Computed values

monoclinic potassium technetium oxide K₅TcO₆ (space group C2/m) was studied in r2SCAN, where its hole effective mass at 7° from [101] equals 6.9 m₀, its hole effective mass at 9° from [101̄] equals 9.9 m₀ and its b-axis hole effective mass equals 23 m₀.